[PBEsol] Si: silicon with 1 N and 1 H added, and 3 Si removed, in charge state −2, structure e8b56b: E − E_initial = -1.07 eV
[r2SCAN] HfO2: the (−111) surface of monoclinic HfO2 with 3 O and 2 H added, structure 83c798: E − E_initial = -1.16 eV